crystal & case & functional & remark & mean ICOHP per H-O bond, added H with 1 O neighbors [eV] & average H–O ICOBI of added H atoms coordinated to 1 O \\
\hline
otherwise bare In$_2$O$_3$(111) slab in the bixbyite structure carrying 3.4 adsorbed HBr per nm² & 1.78 nm^2 surface supercell & r2SCAN+rVV10 & from a provisional projection & -8.86 & 0.74 \\
hydroxylated monoclinic HfO$_2$ (001) surface with 7.6 bridging OH/nm², after uptake of 7.6 HCl/nm² & 1.05 nm^2 surface supercell & r2SCAN+rVV10 & from a provisional projection & -9.11 & 0.75 \\
SiO$_2$(101) (α-cristobalite, 4.9 F/nm² termination + 2.5 adsorbed HF/nm²) & 1.63 nm^2 surface supercell & r2SCAN+rVV10 & a rebuilt layer, which a real surface needn't reach; from a provisional projection & -9.53 & 0.77 \\
α-Al$_2$O$_3$(0001) bearing 15.3 bridging OH groups per nm², after uptake of 2.9 HF per nm² & 1.37 nm^2 surface supercell & r2SCAN+rVV10 & a rebuilt layer, which a real surface needn't reach; from a provisional projection & -9.29 & 0.77 \\